| crystal | space group | system | method | result | measured |
|---|---|---|---|---|---|
| lutetium titanium oxide (Lu₂Ti₂O₇) | C2/m | uniaxial [001] strain of -3% | DFT-HSE06 | length of lattice vector a 6.661 Å; b 9.369 Å; lattice parameter c 5.059 Å; density 5.977 g/cm³; mean nearest-neighbour distance 1.884 Å; distance from lutetium to the closest atom in its first coordination shell 2.177 Å | unstrained Lu2Ti2O7 (Fd-3m): density 7290 kg/m³, or 7.29 g/cm³ |
| Cu₂SiSe₃ | Imm2 | - | DFT-r2SCAN | length of lattice vector a 3.888 Å; b 11.55 Å; lattice parameter c 5.535 Å; density 5.239 g/cm³; mean nearest-neighbour distance 2.327 Å; distance from silicon to the closest atom in its first coordination shell 2.259 Å | Cu2SiSe3 (β, monoclinic, Cc): density 5.237 g/cm³ (X-ray density) |
| indium tantalum oxide (InTaO₄) | Cmmm | uniaxial [100] strain of -1% | DFT-r2SCAN | length of lattice vector a 6.698 Å; b 6.989 Å; lattice parameter c 3.162 Å; density 8.072 g/cm³; mean nearest-neighbour distance 2.002 Å; distance from tantalum to the closest atom in its first coordination shell 1.949 Å | - |
| H₃SBr | R3m | uniaxial [11̄00] strain of -3% | HSE06+D3 | length of lattice vector a 5.371 Å; lattice parameter c 9.403 Å; density 2.400 g/cm³; mean nearest-neighbour distance 1.550 Å; distance from hydrogen to the closest atom in its first coordination shell 1.382 Å; maximum first-shell bond length around hydrogen 1.386 Å | - |